Computed values

Q: What does r2SCAN+D3(BJ) give for an isolated sheet of monoclinic Sn₅S₂Se₈ [C2/m] (1 layer thick)?
A: The E_vac − E_CBM is 5.21 eV.

Q: What does DFT (r2SCAN) give for the (110) surface of Fr2KAlCl6 [Fm-3m] (7.5 Å film)?
A: The E_vac − E_CBM is 1.68 eV.

Task: estimate the vdW-DF-cx result for the (110) face of orthorhombic ZnV₂O₆ [Amm2] (film thickness 3.7 Å).
Answer: E_vac − E_CBM 5.05 eV

Q: What does hybrid DFT (HSE06) give for the (11-20) surface of RbLi2YCl6 [R-3] (6.5 Å film)?
A: The E_vac − E_CBM is 1.85 eV.

Task: estimate the LAK result for an isolated sheet of rhombohedral Sn₃PtS₈ [R-3m] (1 layer thick).
Answer: E_vac − E_CBM 4.89 eV

Q: What does hybrid DFT (HSE06) give for the (110) surface of ZrNH [F-43m] (3.5 Å film)?
A: The E_vac − E_CBM is 2.14 eV.

Task: estimate the MS0 result for the (11-20) surface of GaBP2 [P3m1] (3.5 Å film).
Answer: E_vac − E_CBM 4.04 eV

Q: What does HSE12 give for the (101) face of rutile SnO₂ [P4₂/mnm] (film thickness 10.7 Å)?
A: The E_vac − E_CBM is 5.91 eV.
Measurements on SnO2 (P42/mnm) find an electron affinity of 5 eV.

Q: What does optB88-vdW give for a (11-20) film of Y2CF2 (about 7 Å thick (on the ordered crystal's own axes), with Lu for the outermost Y)?
A: The E_vac − E_CBM is 2.35 eV.

Q: What does r2SCAN+D3(BJ) give for the (001) face of orthorhombic RbBeF₃ [P2₁2₁2₁] (film thickness 6.3 Å)?
A: The E_vac − E_CBM is 0.37 eV.

Q: What does DFT (r2SCAN) give for the (001) surface of BaSe3 [Cmcm] (8.8 Å film)?
A: The E_vac − E_CBM is 3.64 eV.

Task: estimate the hybrid DFT (HSE06) result for a (100) film of Na3CrO4 (about 10 Å thick (on the ordered crystal's own axes)) (remark: doubtful).
Answer: E_vac − E_CBM 4.06 eV

Task: estimate the r2SCAN+SOC result for the (11-20) face of rhombohedral CsIBr₂ [R-3m] (film thickness 6.4 Å).
Answer: E_vac − E_CBM 4.02 eV

Q: What does N12-SX give for a neutral C-on-N antisite in a sheet of NiCuC4N4 (20-atom cell)?
A: The E_vac − E_CBM is 5.01 eV.

Task: estimate the DFT (r2SCAN) result for Cl incorporated on the S sublattice (next to 2 Hf and 1 Zr) in a sheet of HfZrTiS₆ (doped with 3.33% chlorine).
Answer: E_vac − E_CBM 5.43 eV

Task: estimate the rev-vdW-DF2 result for an isolated sheet of monoclinic GaSe [C2/m] (2L).
Answer: E_vac − E_CBM 4.15 eV
In the lab, GaSe (phase not stated) shows an electron affinity of 3.35 eV.

Task: estimate the DFT-PBEsol result for the (010) surface of orthorhombic-I ZrO2 [Pbca] (5.0 Å film).
Answer: E_vac − E_CBM 3.58 eV
In experiments on ZrO2 (phase not stated), the electron affinity is 2.5 eV.

Q: What does DFT (r2SCAN) give for the (100) face of tetragonal Na₅HCl₄ [I4/mmm] (film thickness 7.8 Å)?
A: The E_vac − E_CBM is 1.38 eV.

Task: estimate the hybrid DFT (HSE06) result for a sheet of BiSbTe3 [R3m] (1 layer) (remark: doubtful).
Answer: E_vac − E_CBM 4.24 eV

Q: What does hybrid DFT (HSE06) give for the (010) surface of Mg2Cd3S2Se3 [Cm] (6.3 Å film)?
A: The E_vac − E_CBM is 3.48 eV.

Task: estimate the DFT-PBEsol result for the (11-20) face of rhombohedral YZnAsO [R-3m] (film thickness 7.8 Å).
Answer: E_vac − E_CBM 2.99 eV

Task: estimate the PBEsol+D3(BJ) result for the (100) face of orthorhombic SrAu₂SnS₄ [I222] (film thickness 12.9 Å).
Answer: E_vac − E_CBM 3.88 eV

Task: estimate the DFT (r2SCAN) result for the (100) face of tetragonal Sr₂MgZnBi₄ [I-4m2] (film thickness 4.5 Å).
Answer: E_vac − E_CBM 3.55 eV

Task: estimate the DFT (LDA) result for the (010) face of monoclinic CdGePAs [Cc] (film thickness 8.2 Å).
Answer: E_vac − E_CBM 4.63 eV